transition-state theory on r2SCAN+rVV10 run on a-SiO2 with a surface OH coverage of 4.1 per nm², reaction [C4H10O2Si]H* + Ru(EtCp)2 → [C4H10O2Si]Ru(EtCp)* + EtCpH (Ru(EtCp)2 = bis(ethylcyclopentadienyl)ruthenium) at a full inhibitor layer of butyltrihydroxysilane (bound by Si(nBu)(OH)3 + H* → SiC4H11O2* + H2O; 2.8 per nm²), cell footprint 1.45 nm², gas pressure set to 10 Pa (remark: not checked against measurements; one patch of a glass that a learned potential made; the slab has a lower form; with estimated vibrations) finished: log10 of net reaction events per site per second at 150 °C, disregarding competing reactions = -19.9, log10 of net reaction events per site per second at 250 °C, disregarding competing reactions = -16.0, log10 of net reaction events per site per second at 350 °C, disregarding competing reactions = -13.4